With HSE06 on r2SCAN geometries, we obtain for an O atom (bonded to 2 In, 1 Ga and 1 Zn; 3.81 Å from the defect) at interstitial H (charge +1; as a hydroxyl; nearest metals Zn at 2.2 Å, Zn at 2.4 Å, In at 2.5 Å, Ga at 2.7 Å and Ga at 2.8 Å) in glassy InGaZnO4 (remark: such values missed their lab check; a learned potential made the glass) a C_Q(¹⁷O) of 2.44 MHz.
With ωB97M-V//ωB97X-D3(BJ), we obtain for gaseous CoF(OH)⁻ (anion of: fluoro(hydroxo)cobalt) a multiplicity of the most stable spin state of 3.